DFT results

- cubic CaS (100) on a tetragonal Zn3P2 (001) substrate: r2SCAN+rVV10 work of separation 0.695 J/m², closest atomic contact across the interface 2.38 Å, interface dipole -0.711 eV
- cubic SrCl2 (110) on a cubic Ge (110) substrate: r2SCAN+rVV10 work of separation 0.433 J/m², closest atomic contact across the interface 2.38 Å, interface dipole -0.961 eV
- P42/mnm MgF2(110) on Pnma YF3(010): r2SCAN+rVV10 work of separation 0.877 J/m², closest atomic contact across the interface 1.92 Å, interface dipole 1.09 eV
- hexagonal BN (0001) on a tetragonal TmOI (001) substrate: r2SCAN+rVV10 work of separation 0.272 J/m², closest atomic contact across the interface 3.60 Å, interface dipole -0.0714 eV